Simulation summary

At the PBEsol ΔSCF on r2SCAN+rVV10 geometries level, a Hf atom (bonded to 3 N, H and C, and to Ta of the surface) of intact adsorbed HfCp(NMe2)3 on pristine Ta(110) (θ = 0.81 nm⁻²) (remark: not checked against measurements; partly dissociated, with a bond stretched by over 18%; less sure for a transition metal in a compound) shows a core-level Hf 4f7/2 binding-energy shift (relative to Hf bonded to 3 N and 5 C in gaseous HfCp(NMe2)3, after adding the adsorbate-free surface's work function) of -0.29 eV.
At the PBEsol ΔSCF on r2SCAN+rVV10 geometries level, a surface Hf atom (bonded to 5 O, and to C of the adsorbate; 1.6 Å below the adsorbate-free surface's top heavy atom) beside intact adsorbed C2H2 on hydroxylated monoclinic HfO2(-111), with 2.3 terminal OH and 2.3 bridging OH per nm² (coverage 0.76 per nm²) (remark: its lab check passed, but had no case like this; a bond of the surface opens; less sure for a transition metal in a compound) shows a binding energy offset of the hafnium 4f7/2 photoemission peak from the substrate's own peak of -0.20 eV.
At the r2SCAN+rVV10 level, a 3-atom Nb cluster on Cu(100) (lowest heaped or upright form) shows a shortest Nb-Nb internuclear distance in the cluster of 2.21 angstrom, a nearest-neighbour distance to surface Cu of 2.52 angstrom, a q_B(cluster) of 0.99 e, a sum of the Hirshfeld spin moments of the cluster atoms of 0.0 μB and a cluster–support adhesion energy, E_adh (gas-phase cluster fixed in the adsorbed geometry as reference, positive for binding) of 6.72 eV.
At the r2SCAN ΔSCF on r2SCAN+rVV10 geometries level, a C atom (bonded to 2 H, C and Ga, and to Al of the surface) of intact adsorbed GaEt3 on clean AlN(10-10) (θ = 1.08 nm⁻²) (remark: not checked against measurements; at best metastable, as a reacted form is lower) shows a carbon 1s core-level binding energy shift relative to C with 2 H, C and Ga neighbours in gaseous triethylgallium of -0.44 eV, a ΔE_i for C 1s relative to C bonded to 2 H, C and Ga in gaseous GaEt3 of 0.93 eV and a final-state (screening) part of the C 1s shift (relative to C bonded to 2 H, C and Ga in gaseous GaEt3) of -1.37 eV.
At the optB86b-vdW on r2SCAN geometries level, a beryllium-on-niobium substitution in NbB2 (P6/mmm, hexagonal) (remark: not checked against measurements) shows a dissolution energy of Be with elemental bulk Be and Nb as reference states of 2.41 eV.
According to r2SCAN+rVV10, the added Al atom (originally bonded to 5 F) carrying 1 OiPr (the surface has 1 F fewer) on α-AlF3(01-12) plus one AlF3 unit (A = 1.92 nm² per surface cell) has a q_Bader(Al) of 2.63 e, a Q_Bader(ligands, total) of -0.81 e, an outward shift of the Al atom of -0.01 angstrom, a smallest bond length linking the aluminum atom to the surface of 1.85 angstrom and a remaining surface coordination of the Al atom, ligands excluded of 3.
According to LDA on PBEsol geometries, randomly placed In atoms on Ir sites in Ir (Fm-3m) (12.0 per 100 lattice sites) has a g(E_F), electronic density of states per atom at the Fermi level of 0.91 states/(eV atom).
At the LAK on r2SCAN geometries level, a Ga atom (with a share of the trapped electrons; neighbours O at 1.89, 1.92 and 1.96 Å; nearest metal Ga at 2.63 Å; 1.49 Å from the defect) at an O vacancy (charge 0; the missing O was bonded to 2 Ga and 1 Zn; nearest metals Ga at 1.5 Å, Ga at 1.6 Å, Zn at 2.3 Å, Zn at 3.3 Å and Ga at 3.6 Å) in amorphous Ga-Zn oxide (Ga:Zn = 1:1) (remark: such values missed their lab check; a learned potential made the glass) shows a gallium-71 quadrupolar coupling C_Q of -22.0 MHz and an electric field gradient asymmetry parameter of 0.61.
According to PBEsol, the band of the symmetric N-C stretch of CH3 bonded to N (mixed with the rock of CH3 bonded to N; one mode per cell) at the reacting site after the step SiMe3(NMe2) → SiMe3* + NMe2* on bare GaN(10-10) (A_cell = 1.0 nm²) (remark: not checked against measurements; the product may have lower forms; rough, from few k-points) has an infrared intensity per cell, sum of the two in-plane polarizations of 42 km/mol.
At the optB86b-vdW on r2SCAN geometries level, tin diffusing by the vacancy mechanism in TaB2 (P6/mmm, hexagonal) (replacing tantalum, with a tantalum-site vacancy as its partner) (remark: not checked against measurements) shows a vacancy–solute binding energy, positive for attraction of 0.30 eV.
According to r2SCAN+rVV10, the reaction O-H* + O-Ga(OH)2* → (O)2Ga(OH)* + H2O (condensation; following O-H* + GaMe3 → O-GaMe2* + CH4 and then O-GaMe2* + H2O → O-GaMe(OH)* + CH4 and then O-GaMe(OH)* + H2O → O-Ga(OH)2* + CH4; the grafted Ga is bonded to one O and one OH of the surface) on hydroxylated beta-Ga2O3 (010) surface with 5.8 terminal and 5.8 bridging OH groups per square nanometre (lateral cell area of 1.37 nm²) (remark: may be largely strain) has a ZPE contribution to the reaction energy, taken to the separated products of -0.12 eV.
According to r2SCAN, an O atom (bonded to 1 In and 2 Ga; to 1 In, 2 Ga and 1 Zn without the defect; 2.42 Å from the defect) at an O vacancy (charge +2; the missing O was bonded to 1 In, 1 Ga and 1 Zn; nearest metals Ga at 2.4 Å, In at 2.5 Å, Zn at 2.6 Å, Ga at 2.8 Å and Zn at 3.3 Å) in InGaZnO4 (amorphous, low density, 5.24 g/cm³) (remark: not checked against measurements; a learned potential made the glass; without the cell's charged background, about 0.2 eV higher per unit of positive charge; with the core hole its sign may differ) has a ΔE_B(O 1s, initial state) with respect to the pristine-film O average of 0.60 eV and a defect-induced initial-state shift in the O 1s binding energy of the same atom of 0.30 eV.
According to ωB97M-V/SMD//B3LYP-D4, the aqueous cleavage of the Si-Ge bond of Si(OH)F2-GeH3 (a cluster model of SiGe) by OH⁻ (3 further explicit waters, etchant at 1 mol/L, associative path) (remark: this method missed its lab check; the change with temperature is unreliable; ωB97M-V's barriers for Ge and SiGe are far above those from measured etch rates) has a Gibbs free energy barrier at 80 °C (largest rise from the reactants or any preceding minimum) of 51.1 kJ mol⁻¹ and a log10 of the Eyring rate constant per bond (s⁻¹) at 80 °C and 1 M etchant of 5.3.
According to HSE06, a C atom (bonded to 3 Si at 1.79 to 1.80 Å; 2.0 Å from the defect's centre; 5.9 Å into the 4H-SiC from the interface at the C face (000-1) of 4H-SiC) at a Si vacancy (charge -2; spin moment 2 μB; 3.8 Å into the 4H-SiC from the interface at the C face (000-1) of 4H-SiC) in a stack of 4H-SiC/SiO2 heterostructure formed on the polar faces (remark: one small model of the interface) has an IAO atomic charge of carbon in the electronic ground state of -1.14 e.
At the ωB97M-V/SMD//B3LYP-D4 level, OH⁻-induced Ge–O bond breaking in the oxidized-SiGe model compound Ge(OH)2F-OSiH3 in water (3 additional explicit water molecules, 1 M etchant, associative mechanism) (remark: this method missed its lab check) shows an electronic energy of the fourth transition structure (breaking of the Ge–O bond) measured from the reactants at infinite separation of -91.1 kJ mol⁻¹.
According to r2SCAN+rVV10 on r2SCAN geometries, the recoil ejection of Si from the surface of bare C54-TiSi2(001) (kick 25° from the outward normal at a random open azimuth to the Si atom, which has 4 Si-Ti and 3 Si-Si bonds to the surface and is outermost, 1.57 nm² cell at 0 K) (remark: not checked against measurements) has an energy required to fully detach neutral Si without re-optimisation of any atomic positions of 5.64 eV.